{"formula": "rhombohedral boron carbide", "sg": "R-3m", "case": "valence-band holes", "xc": "HSE06 with spin–orbit coupling", "Seebeck coefficient at 300 K and a carrier concentration of 1e+18 cm⁻³ [μV/K]": 658, "Seebeck coefficient at 300 K and a carrier concentration of 1e+19 cm⁻³ [μV/K]": 460, "Seebeck coefficient at 300 K and a carrier concentration of 1e+20 cm⁻³ [μV/K]": 264, "Seebeck coefficient at 300 K and a carrier concentration of 1e+21 cm⁻³ [μV/K]": 84}
{"formula": "6H-perovskite Ba3MgO9Sb2", "case": "valence-band holes", "xc": "HSE06 with spin–orbit coupling", "Seebeck coefficient at 300 K and a carrier concentration of 1e+18 cm⁻³ [μV/K]": 612, "Seebeck coefficient at 300 K and a carrier concentration of 1e+19 cm⁻³ [μV/K]": 417, "Seebeck coefficient at 300 K and a carrier concentration of 1e+20 cm⁻³ [μV/K]": 243, "Seebeck coefficient at 300 K and a carrier concentration of 1e+21 cm⁻³ [μV/K]": 132}
{"formula": "Cs2AgTaS4", "sg": "Fddd", "case": "holes", "xc": "r2SCAN with spin–orbit coupling", "Seebeck coefficient at 300 K and a carrier concentration of 1e+18 cm⁻³ [μV/K]": 692, "Seebeck coefficient at 300 K and a carrier concentration of 1e+19 cm⁻³ [μV/K]": 494, "Seebeck coefficient at 300 K and a carrier concentration of 1e+20 cm⁻³ [μV/K]": 297, "Seebeck coefficient at 300 K and a carrier concentration of 1e+21 cm⁻³ [μV/K]": 106}
{"formula": "AsGa3SeTe2", "sg": "Cm", "case": "conduction-band electrons", "xc": "r2SCAN with spin–orbit coupling", "remark": "The undoped crystal's own electrons and holes change the coefficient by 10 μV/K or more up to 10¹⁸ per cm³ at 900 K, and the second set's often at heavier doping and lower temperature too. Those values hang on the gap, and on giving electrons and holes the same relaxation time. r2SCAN usually makes a gap too narrow. HSE06 gives these bands a gap of 1.31 eV", "Seebeck coefficient at 300 K and a carrier concentration of 1e+18 cm⁻³ [μV/K]": -293, "Seebeck coefficient at 300 K and a carrier concentration of 1e+19 cm⁻³ [μV/K]": -168, "Seebeck coefficient at 300 K and a carrier concentration of 1e+20 cm⁻³ [μV/K]": -80, "Seebeck coefficient at 300 K and a carrier concentration of 1e+21 cm⁻³ [μV/K]": -25}